Task: estimate the GFN1-xTB (tight binding) result for Zr2S3Se (P3m1) (remark: doubtful: it relaxed to a cell whose proportions differ from the given one's by over 8%).
Answer: calculated direct band gap 0.412 eV

Q: What does PBEsol+D3(BJ) give for HgGa2S2Se2 (C2)?
A: The calculated direct band gap is 1.205 eV.